At the rev-vdW-DF2 level, the IrO(CH2CHCH2)/Ir(111) adsorption system (remark: this method missed its lab check) shows a formation energy (against Ir(s), CH4(g), H2O(g) and H2(g)) of 3.50 eV.
According to DFT (r2SCAN), one N atom replacing one O atom in a-InGaZnO4 cooled at a rate of 3 K ps⁻¹ (host O site (original neighbors: Ga 1.82 Å, Zn 1.91 Å, In 2.07 Å), Fermi level: CBM, references: 1/2 N2, 1/2 O2) (remark: a learned potential made the glass; not checked against measurements, and a related check on crystals missed; one site in one model; in a larger cell the conduction band may take its electrons) has a formation energy (charge -1) of 4.27 eV.
According to RPBE//rev-vdW-DF2, the CH3O/Ru(0001) adsorption system (remark: the same calculation in rev-vdW-DF2 missed its lab check) has a formation energy (against CH4(g), H2O(g) and H2(g)) of 1.18 eV.
According to r2SCAN+rVV10//rev-vdW-DF2, CH3CCHC(CH2)O on Al-terminated θ-CuAl2(001) (remark: the same calculation in rev-vdW-DF2 missed its lab check) has a formation energy (against CH4(g), H2O(g) and H2(g)) of 4.22 eV.
According to rev-vdW-DF2, TiH(NH2)Cl adsorbed on the N/Ti-terminated TiN(100) surface (remark: this method missed its lab check) has a formation energy (against Ti(s), HCl(g), NH3(g) and H2(g)) of -3.52 eV.
At the optB88-vdW//rev-vdW-DF2 level, CH3N(CH)CHCHN(CH2)CH2 on Ni-terminated δ-Ni2Si(100), axes b < a < c (remark: the same calculation in rev-vdW-DF2 missed its lab check) shows a formation energy (against CH4(g), NH3(g) and H2(g)) of 6.66 eV.
At the optB88-vdW//rev-vdW-DF2 level, CH2NCH2 adsorbed on the Al/Co-terminated CoAl(110) surface (remark: the same calculation in rev-vdW-DF2 missed its lab check) shows a formation energy (against CH4(g), NH3(g) and H2(g)) of 1.79 eV.
According to DFT (r2SCAN), amorphous gallium zinc oxide (Ga:Zn = 1:5 in atomic ratio) with interstitial chlorine (at a site where it rests at charge -1 as a chloride ion, with Cl bonded to Zn at 2.38 Å, Zn at 2.42 Å, Zn at 2.57 Å, Zn at 2.74 Å, Fermi level at the conduction band minimum, against ½Cl2) (remark: a learned potential made the glass; not checked against measurements; one site in one model; includes a lasting rearrangement of the glass) has a formation energy (charge -1) of -1.54 eV.
According to hybrid DFT (HSE06), amorphous indium gallium oxide (3:1 In:Ga) with one O replaced by F (O site initially coordinated by four In (2.15, 2.16, 2.17, 2.21 Å), Fermi level at the CBM, chemical potentials from ½F2 and ½O2) (remark: a learned potential made the glass; not checked against measurements; one site in one model; in a larger cell the conduction band may take its electrons) has a formation energy (charge -1) of 0.87 eV.
According to RPBE//rev-vdW-DF2, EtCp adsorbed on Co/Si-terminated CoSi2(110) (remark: the same calculation in rev-vdW-DF2 missed its lab check) has a formation energy (against CH4(g) and H2(g)) of 8.15 eV.
At the RPBE//rev-vdW-DF2 level, SiClF2 adspecies on the Si termination of Mo3Si(110) (remark: the same calculation in rev-vdW-DF2 missed its lab check) shows a formation energy (against HF(g), SiH4(g), HCl(g) and H2(g)) of -3.43 eV.
At the hybrid DFT (HSE06) level, near-interfacial O_i defect in a SiO2/Si3N4 stack (1.9 Å into the amorphous SiO2 from interface 1, bonded to 2 Si at charge +2, bonded to 2 Si at charge -2, Fermi level at the VBM of amorphous Si3N4, against O2 molecules) (remark: one site in one model; includes a wider rearrangement of the stack; the defect moves or rebonds away from this site; not checked against measurements) shows a formation energy (charge 0) of -0.89 eV.
At the hybrid DFT (HSE06) level, a near-interfacial C_i defect in the SiO2-on-4H-SiC(11-20) structure (0.9 Å into the 4H-SiC from interface 1, bonded to 1 C + 2 Si at charge +2, bonded to 1 C + 3 Si at charge -2, Fermi level at the VBM of 4H-SiC, against graphite) (remark: one site in one model; a lower state of another sort isn't counted; not checked against measurements) shows a formation energy (charge -1) of 6.78 eV.
At the r2SCAN+rVV10//rev-vdW-DF2 level, Ir(CO) adsorbed on the Al/Ir-terminated IrAl(110) surface (remark: the same calculation in rev-vdW-DF2 missed its lab check) shows a formation energy (against Ir(s), CH4(g), H2O(g) and H2(g)) of 2.33 eV.
According to r2SCAN+rVV10//rev-vdW-DF2, NH2NH* on (CH3)3CN-precovered Mo(110), 2.9 (CH3)3CN nm⁻² (surface cell area 1.75 nm²) (remark: the same calculation in rev-vdW-DF2 missed its lab check on clean surfaces) has a formation energy (against NH3(g) and H2(g)) of 0.07 eV.
According to rev-vdW-DF2, CH2C(O)CHCHCHC adsorbed on Rh(211) (remark: this method missed its lab check) has a formation energy (against CH4(g), H2O(g) and H2(g)) of 5.07 eV.